transition-state theory with Eckart tunneling on ωB97M-V//ωB97X-D3(BJ) predicts that Al(C2H5)I2 + HI → AlI3 + C2H6 (gas-phase protonolysis) (remark: this method missed its lab check on rates) has a decadic logarithm of the reaction rate constant in cm³ per molecule per second at 100 °C in the high-pressure limit of -17.3, a decadic logarithm of the reaction rate constant in cm³ per molecule per second at 200 °C in the high-pressure limit of -16.6, a decadic logarithm of the reaction rate constant in cm³ per molecule per second at 300 °C in the high-pressure limit of -16.1 and a decadic logarithm of the reaction rate constant in cm³ per molecule per second at 400 °C in the high-pressure limit of -15.7.